Simulation summary

α-cristobalite SiO2(101) with 4.9 single silanols per nm², band of the Zr-N stretch of N bonded to two C and Zr (mixed with the rock of CH3 bonded to N; the higher in wavenumber of 2 such; one mode per cell) at the reacting site after the step O-SiMe3* + ZrCp(NMe2)3 → O-Zr(C5H5)(NMe2)2* + SiMe3(NMe2) (earlier: SiMe3(NMe2) binds at O-H and loses NMe2 as HNMe2), 1.6 nm² cell by rev-vdW-DF2 (remark: the product may have lower forms) → mean length of the stretching bonds 2.034 Å